{"formula": "zinc-blende GaAs", "sg": "F-43m", "case": "defect pair of a gallium-on-arsenic antisite defect and sulfur at the arsenic position, charge 0, spin 1/2, about C1 symmetry, nucleus: Ga with 1 Ga at 2.37 Å and 3 As at 2.46 to 2.47 Å, 2.37 Å from the atom with the most spin", "xc": "DFT-HSE06", "remark": "sensitive to the k-mesh; rough, as it's sensitive to the k-mesh; the isotropic part lacks core polarization", "⁶⁹Ga isotropic hyperfine coupling [MHz]": -60.0, "b(⁶⁹Ga) (axial hf term, A∥ = a + 2b) [MHz]": 0.48}
{"formula": "lone Ag adatom at a square-microfaceted A step on Ir(111)", "xc": "transition-state theory on PBEsol with r²SCAN+rVV10's prefactor", "remark": "the same calculation in r2SCAN+rVV10 missed its lab check on barriers", "terrace hopping rate per path at 25 °C [s⁻¹]": 1.3e+10, "terrace hopping rate per path at 100 °C [s⁻¹]": 3.3e+10}